Within SOGGA, monoclinic Ba2SrIn2As2P2 (Cm) is found to have a mixing energy relative to Ba2SrIn2As4 and Ba2SrIn2P4 in the C2/m structure of 4.230 meV/atom.